Computed values

Within BEEF-vdW (VASP), O/Mo(1 ML)/W(110) (5 L O2 dosed at 300 K) is found to have a ΔE_ads for the last O atoms to adsorb of -3.48 eV and an average adsorption energy E_ads per oxygen adatom of -3.83 eV.
chemisorbed oxygen on Al(111) with -4.5% lattice strain was studied in r2SCAN (VASP, cutoff ev: 650, free layers: 2, k points: 16, layers: 4), where its O adsorption energy at 1/4 ML coverage equals -4.47 eV and its vertical vibrational frequency of oxygen at a coverage of 1/4 monolayer equals 446 cm-1.